tetragonal SnSi3 (tin silicide) (space group P-4m2)
functional: r²SCAN
energy of formation: 0.1 eV per atom

tetragonal Li2AlGaTe4 (lithium aluminum gallium telluride) (space group I-4)
functional: PET-OMAD-S (machine-learned potential)
volume: 29 Å³ per atom

rock-salt NaCl (space group Fm-3m)
functional: PBE
hole mass (harmonic mean over directions): 1.370 m_e

3C-CSi, +2% strain along the [001] axis, no transverse cell relaxation
functional: GFN1-xTB (tight binding)
energy relative to the unstrained cell: 4.576 meV/atom
uniaxial stress, positive in tension: 6.444 GPa